Simulation summary

stannite-type Cu₂HgSnTe₄, Si-for-Cu substitution, on 1 of 8 sublattice sites
functional: DFT-PBEsol
remark: doubtful
substitution energy E_sub: 1.93 eV

Fe3Co2Pt3Ni4 (space group Pmm2), Ga substituting for Ni (next to 4 Fe, 2 Ni and 6 Pt), 1 in 16
functional: GAM
near-Fermi-level density of states (DOS, window half-width ≈ 0.4 eV): 0.771 states/eV per atom
degree of spin polarisation around E_F: -61.69 %
total spin moment m_s of the cell: 65.88 μB
maximum site-projected spin moment: 3.223 μB

Al₂Se₃, (110) thin film, thickness ~7 Å, Te replacing the outermost Se atoms
functional: DFT-PBEsol
E_vac − E_VBM: 5.61 eV

Sc₄AsTe₃ (space group Cmmm), Al-for-As substitution, on 1 of 4 sublattice sites
functional: PET-OMat-S (machine-learned potential)
substitution energy E_sub: 2.49 eV

ordered AuBr₀.₅I₀.₅ (space group P4₂cm)
functional: optB88-vdW
incompressibility: 19 GPa

Ti₅Fe₄Ga (space group P4/mmm)
functional: DFT-PBEsol
ΔH_f: -0.46 eV per atom

Zr₂NiZn₃ (space group P6₃/mmc)
functional: PET-OMat-S (machine-learned potential)
ΔH_f: -0.32 eV per atom

Ca₈As₅Se (space group I-4)
functional: HISS
near-Fermi-level density of states (DOS, window half-width ≈ 0.4 eV): 0.420 states/eV per atom

Y₅SbBi₄ (space group Immm)
functional: SevenNet-l3i5 (machine-learned potential)
Hill-averaged shear modulus G_H: 24.18 GPa
E_VRH: 63.31 GPa
Hill-averaged Poisson ratio: 0.309
isotropic aggregate V_P: 3.444 km/s
speed of sound (shear waves, polycrystal): 1.810 km/s
Θ_D (elastic): 190.7 K

Mg₃Pt₂PdGa₃ (space group P-62m), (10-10) slab, t_film = 12.0 Å
functional: r²SCAN+D3(BJ)-ATM
WF: 3.99 eV

Rh₂Co₃ (space group I4/mmm), (101) slab, t_film = 10.3 Å
functional: DFT-r2SCAN
remark: doubtful
WF: 4.57 eV

Fe₄Ge (space group I4/m)
functional: HSE12s
near-Fermi-level density of states (DOS, window half-width ≈ 0.2 eV): 0.309 states/eV per atom
degree of spin polarisation around E_F: -40.97 %
maximum site-projected spin moment: 3.143 μB

SrAgIn₂Sn (space group I4mm)
functional: PET-OMat-S (machine-learned potential)
Hill-averaged shear modulus G_H: 17.96 GPa
E_VRH: 46.91 GPa
c11: 57.85 GPa
c12: 30.19 GPa
c13: 29.27 GPa
c33: 70.35 GPa

LaPtSn (space group P31m), neutral missing Pt atom (next to 3 La and 6 Sn), calculated in a cell of 27 atoms
functional: DFT-r2SCAN
average outward displacement of the defect's nearest neighbors: -0.041 angstrom
displacement d_max of the most displaced host atom: 0.155 angstrom

Au₆Cu₃Ga₂ (space group P-1), (100) slab, t_film = 4.6 Å
functional: DFT-HSE06
remark: doubtful
near-Fermi-level density of states (DOS, window half-width ≈ 0.2 eV): 0.241 states/eV per atom

V4InC2Sb (space group P-6m2), (11-20) surface, 7.7 Å film
functional: PET-OMAD-S (machine-learned potential)
surface formation energy: 2.09 J m⁻²